Calculated properties

DFT-r2SCAN gives NiSO4 [Cmcm] a maximum atomic magnetic moment μ_max of 1.68 μ_B, a μ_0M_s of 0.00 T and a ferromagnetic stabilization energy relative to the lowest competing magnetic order of -16 meV per magnetic atom. As measured, it has an ordered moment of 2.1 μB (orthorhombic, for Ni, 4.2 K).
DFT-r2SCAN predicts that NiPd2GaTe2 [P63/mmc] has a calculated density of 8.06 g/cm3, an energy relative to competing phases of 41 meV/atom, a cohesive energy of the solid of 3.77 eV atom⁻¹ and a density of states at the Fermi level of 0.59 per eV per atom.
DFT-HSE06 gives calcium ferrite-type AlNaGeO4 a formation energy of -2.2 eV atom⁻¹.
DFT-r2SCAN predicts that Ti3BN [Cmcm] (remark: the magnetic order is undecided) has a maximum atomic magnetic moment μ_max of 0.11 μ_B, a μ_0M_s of 0.09 T, an abs((N_↑ − N_↓)/(N_↑ + N_↓)) at E_F of 4 % and a ferromagnetic stabilization energy relative to the lowest competing magnetic order of 1 meV per magnetic atom.
DFT-r2SCAN predicts that NaSrLaZn3O6 [P1] has a bulk modulus B of 94 GPa.
DFT-r2SCAN gives TaAlCaBaO6 [F-43m] a bulk modulus B of 177 GPa.
strained cells' levels (r2SCAN, without spin-orbit coupling) predicts that ZnMg5Sb2As2 [P3m1] (temperature: 300, bands: hse06, carriers: electrons, doping: 19) has a deformation potential Ξ of the conduction band of 2.1 eV.
r2SCAN+rVV10 predicts that In2Ru [Fddd] has a bulk modulus B of 137 GPa.